PBEsol on r2SCAN geometries run on Au atom inserted into amorphous W4N, relaxed from the largest voids, mean over sites (remark: not checked against measurements; a learned potential made the glass) finished: solution energy relative to bulk Au = 1.06 eV
transition-state theory on optB88-vdW//r2SCAN+rVV10 run on non-crystalline Ta2O5 with 4.7 surface OH groups per square nanometer, reaction HfCl4 → HfCl3* + Cl*, 1.27 nm² cell, gas at 10 Pa (remark: r2SCAN+rVV10 missed its lab check on sticking probabilities; an unconfirmed saddle; one patch of a glass that a learned potential made; the product can fall back, so it assumes a further step that takes 1 s; the slab has a lower form; with estimated vibrations) finished: log10 of the net rate per site in s⁻¹ at 150 °C, ignoring competing reactions = -2.8, log10 of the net rate per site in s⁻¹ at 250 °C, ignoring competing reactions = -2.4, log10 of the net rate per site in s⁻¹ at 350 °C, ignoring competing reactions = -2.2, log10 of the net rate per site in s⁻¹ at 450 °C, ignoring competing reactions = -2.3
r2SCAN-D4/SMD//B3LYP-D4 run on HF2⁻-induced splitting of Ge(GeH3)(SiH3)(OH)-SiH3 (SiGe model cluster) at its Ge–Si bond under aqueous conditions, 3 further explicit waters, etchant at 1 mol/L, direct path with no adduct (remark: this method missed its lab check; the change with temperature is unreliable; rough, as its top isn't a saddle; ωB97M-V's barriers for Ge and SiGe are far above those from measured etch rates) finished: base-10 logarithm of the per-bond Eyring rate in s⁻¹ at 80 °C and an etchant concentration of 1 mol L⁻¹ = -9.8
optB88-vdW//rev-vdW-DF2 run on reaction Mo((CH3)3CN)2Cl* → Mo((CH3)3CN)Cl* + (CH3)3CN* on Mo(110) (remark: the same calculation in rev-vdW-DF2 missed its lab check; the saddle has no imaginary mode on a rigid slab) finished: barrier height from the adsorbed reactant to the transition state = 0.24 eV
DFT-HSE06 run on Re_B in free-standing monolayer h-BN (remark: the conduction band edge is a weakly bound state; such values missed their lab check) finished: (+/0) thermodynamic transition level below the conduction band edge = 3.84 eV, (0/-) thermodynamic transition level below the conduction band edge = 0.59 eV
DD-PBE0 run on interstitial H in a non-crystalline In-Ga-Zn mixed oxide (In:Ga:Zn = 2:1:3 by moles of metal), Fermi level at the conduction band minimum, against ½H2 (remark: a learned potential made the glass; not checked against measurements; some of its traps are shallow in r2SCAN, and may ionise in a larger cell) finished: formation energy spread (1σ) over sites at charge -1 = 0.42 eV
DFT-PBEsol run on amorphous SiO2 surface carrying 4.1 × 10¹⁴ OH/cm², band of the O-H stretch of hydrogen-bonded OH bonded to Si (the 3rd highest in wavenumber of 3 such; one mode per cell) at the reacting site before the step O-H* + SiMe3Cl → O-SiMe3* + HCl, 1.5 nm² cell (remark: not checked against measurements; one small patch, and a learned potential made the glass) finished: surface-normal component of the infrared intensity per cell = 23 km/mol
HSE06 on r2SCAN+rVV10 geometries run on Pca2₁ HfO2 with 3.12% Sr on cation sites, compensated by vacancies on 1.56% of O sites, stress-free, one quasi-random Hf31SrO63 cell, lowest unconstrained path found for polarization reversal in 32 formula units finished: computed bandgap (at the transition state) = 5.43 eV
r2SCAN+rVV10//rev-vdW-DF2 run on reaction dmpd* → CH3C(CH2)CHC(CH2)CH2* + H* on Ru(10-15), dmpd: 2,4-dimethylpentadienyl (remark: the same calculation in rev-vdW-DF2 missed its lab check) finished: barrier height from the adsorbed reactant to the transition state = 0.78 eV
DFT-r2SCAN run on amorphous ternary oxide containing indium and gallium in a mole ratio of 1 to 5, 12 O atoms (those within 4 Å of the defect) at an O vacancy (charge 0; the missing O was bonded to 3 Ga; nearest metals Ga at 1.4 Å, Ga at 1.5 Å, Ga at 2.3 Å, Ga at 2.7 Å and Ga at 3.4 Å) (remark: not checked against measurements; a learned potential made the glass; includes a lasting rearrangement of the glass) finished: mean initial-state O 1s core-level shift (CLS) in binding energy vs. the same atoms without the defect = 0.12 eV
DFT-r2SCAN run on amorphous oxide with a metal composition of In:Ga:Zn = 2:1:2, O atom (bonded to 1 In, 1 Ga and 2 Zn; 2.98 Å from the defect) at an O vacancy holding one H (charge +1; as H on metal; the missing O was bonded to 1 In, 1 Ga and 1 Zn; nearest metals Ga at 1.6 Å, Zn at 2.0 Å, In at 2.4 Å, Zn at 3.5 Å and Zn at 3.7 Å) (remark: not checked against measurements; a learned potential made the glass; without the cell's charged background, about 0.2 eV higher per unit of positive charge; with the core hole its sign may differ) finished: initial-state chemical shift of the O 1s binding energy from its mean in the defect-free film = 0.96 eV, initial-state O 1s core-level binding energy shift relative to the same atom in the defect-free structure = 0.12 eV
rev-vdW-DF2 run on solid In(C5H6ClO2)3 (C5H6ClO2 has SMILES CC(=O)C(Cl)=C(C)[O-]), molecular crystal, space group C2/c, 2 formula units per primitive cell, hypothetical packing copied from the Fe analogue (remark: this method missed its lab check on differences between like compounds; this functional's sublimation energies depend on the pseudopotentials) finished: sublimation energy excluding zero-point and thermal contributions = 159.1 kJ/mol, enthalpy of sublimation at 298 K, estimated as the static sublimation energy minus 2RT = 154.2 kJ/mol, ΔE (crystal → unrelaxed gas-phase molecules) = 163.3 kJ/mol, ΔE_relax (isolated molecule, crystal geometry → optimized geometry) = -4.2 kJ/mol